At the DFT-r2SCAN level, In3GaSe4 (space group Cmmm, orthorhombic) (+3% uniaxial strain along [001], other dimensions held) (remark: doubtful) shows an E_strain of 5.208 meV per atom. At the PET-OMat-S (machine-learned potential) level, TiTaSiGe (space group Pmmm, orthorhombic) (+1% biaxial strain in the (001) plane) shows an E_strain of 1.096 meV per atom and a mean in-plane stress σ∥ (positive = tensile) of 1.127 GPa. According to DFT-PBE, Na3LiS4 (space group P-6m2) (-1% uniaxial strain along [0001]) has an E_strain of 0.417 meV per atom and a uniaxial stress (+ tensile, − compressive) of -0.486 GPa. At the PET-MAD-S 1.6 (machine-learned potential) level, zincite (ZnO) (+3% biaxial strain in the (0001) plane) shows an E_strain of 14.43 meV per atom and a mean in-plane stress σ∥ (positive = tensile) of 6.253 GPa. According to DFT-r2SCAN, rock salt BaTe (+2.4% uniaxial strain along [001]) has an E_strain of 5.059 meV per atom and a uniaxial stress (+ tensile, − compressive) of 1.453 GPa. According to RPBE, zinc blende AgCl (+1% uniaxial strain along [110]) has an E_strain of -0.009 meV per atom and a uniaxial stress (+ tensile, − compressive) of 0.127 GPa. According to PET-OMAD-S (machine-learned potential), double perovskite Ba2YNbO6 (+1.8% shear strain between [110] and [001]) has an E_strain of 0.943 meV per atom and a shear stress of 1.119 GPa. At the DFT-PBE level, zinc-blende InP (space group F-43m) (-4.5% biaxial strain in the (001) plane, other dimensions held) shows an E_strain of 50.80 meV per atom and a mean in-plane stress σ∥ (positive = tensile) of -7.414 GPa.